{"formula": "Ir3Rh2OsRu2", "sg": "Cmmm, No. 65", "xc": "DFT (PBE)", "shear modulus [GPa]": 210, "Young's modulus [GPa]": 517}
{"formula": "Ba2LuO3Br", "sg": "P4/nmm", "xc": "r2SCAN meta-GGA", "magnetic moment [μB per atom]": 0.00}
{"formula": "AlCuY", "sg": "P-62m, No. 189", "xc": "DFT (PBE)", "magnetic moment [μB per atom]": 0.00}
{"formula": "CrCuSe2", "sg": "R3m, No. 160", "xc": "r2SCAN+rVV10", "magnetic moment [μB per atom]": 0.00}
{"formula": "Zr4RbBr5", "sg": "P21/m, No. 11", "xc": "r2SCAN meta-GGA", "formation energy [eV per atom]": -1.31}
{"formula": "CdIBr", "sg": "P3m1, No. 156", "xc": "DFT (PBE)", "volume [Å³ per atom]": 38.2}
{"formula": "CsOs2P2", "sg": "I4/mmm", "xc": "r2SCAN meta-GGA", "volume [Å³ per atom]": 22.8}
{"formula": "Ir5Fe2Sc", "sg": "I4/mmm, No. 139", "xc": "DFT (PBE)", "magnetic moment [μB per atom]": 0.00}
{"formula": "SiTe2", "sg": "P42/nmc, No. 137", "xc": "HSE06 hybrid DFT", "calculated least direct gap [eV]": 0.90}
{"formula": "LiAlC2O6", "sg": "R-3, No. 148", "case": "compare: mixture", "xc": "RPBE against the same mixture", "energy in RPBE above the mixture of its competing phases [meV per atom]": 67}
{"formula": "Li2MnSiO4", "sg": "Pm", "xc": "r2SCAN+U", "calculated least direct gap [eV]": 3.67}
{"formula": "BaGeN2", "sg": "I-42d, No. 122", "xc": "HSE06 hybrid DFT", "calculated least direct gap [eV]": 3.98}
{"formula": "FeTcTi2", "sg": "Fm-3m, No. 225", "xc": "r2SCAN meta-GGA", "density [g/cm³]": 7.43, "energy above competing phases [meV/atom]": 7, "cohesive energy [eV/atom]": 5.45, "states at Fermi level [per eV per atom]": 0.47}
{"formula": "PdBiO2Br", "sg": "Cmcm, No. 63", "xc": "r2SCAN+rVV10", "density [g/cm³]": 7.79, "energy above competing phases [meV/atom]": 151, "cohesive energy [eV/atom]": 3.70}
{"formula": "BeK3F5", "sg": "I4/mcm, No. 140", "xc": "HSE06 hybrid DFT", "calculated least direct gap [eV]": 8.78}
{"formula": "RuKN", "sg": "P4/nmm, No. 129", "xc": "r2SCAN+rVV10", "formation energy [eV per atom]": 0.15}